First-principles data

Calculations on the (20-21) surface of MoMnIr6 (P-6m2) with r2SCAN+rVV10 yield a surface formation energy of 3.29 J/m^2.
Calculations on LaZr<sub>3</sub>N<sub>5</sub> (R3, No. 146) with DFT (r2SCAN) yield a cell volume per atom of 13.1 Å^3/atom.
Calculations on a Cu<sub>3</sub>Ti<sub>2</sub>TaO<sub>8</sub>(001) slab (C2, No. 5) with DFT (r2SCAN) yield a surface formation energy of 0.65 J/m^2.
With DFT (r2SCAN), we obtain for Cu<sub>4</sub>O (C2/c, No. 15) an E<sub>f</sub> of -0.27 eV atom⁻¹.